Simulation summary

Compound & Space group & Theory & Elastic shear modulus [GPa] & Young's modulus of elasticity [GPa] & experiment \\
\hline
Ge7Si25 & P1 & r2SCAN & 66 & 160 & - \\
alpha-BBO (BBO) & - & r2SCAN & 16 & 43 & BaB2O4 (β, R3): shear modulus 11 GPa; BaB2O4 (phase not stated): Young's modulus 30 GPa \\